Computed values

tetragonal SrMnSi₂ [I4/mmm], external pressure of 8 GPa
functional: GGA-PBE
change in volume: -10.86 %

hexagonal TiB₂, external pressure of 4 GPa
functional: GGA-PBEsol
change in volume: -1.467 %

rhombohedral GeSi₃ [R3m], external pressure of 2 GPa
functional: GGA-PBEsol
change in volume: -2.144 %

tetragonal HfTaC₂ [P4/mmm], external pressure of 10 GPa
functional: GGA-PBE
change in volume: -3.262 %